{"compound": "Ba2RuZnO6", "space_group": "Fm-3m", "system": "+2% uniaxial strain along [111], other dimensions held", "method": "DFT (LDA)", "remark": "not the ground state", "electronic density of states near the Fermi level (within about 0.2 eV) [states/eV per atom]": 0.593, "spin polarization P close to the Fermi level [%]": 67.50, "highest spin moment of any atom [μ_B]": 1.084}
{"compound": "trigonal AlCo2Ge2", "space_group": "P-3m1", "system": "at the lattice parameters of Co2AlSi2", "method": "DFT-HSE06", "calculated energy gap [eV]": 0.00}
{"compound": "orthorhombic ordered Mg0.5Hg0.5S", "space_group": "Pmn21", "method": "PBEsol+D3(BJ)", "conduction-band effective mass [m0]": 0.14}
{"compound": "tetragonal PtRu2W", "space_group": "P4/mmm", "method": "BEEF-vdW", "(ρλ)_ab [10⁻¹⁶ Ω m²]": 10.19, "ρλ along the c-axis [10⁻¹⁶ Ω m²]": 12.75}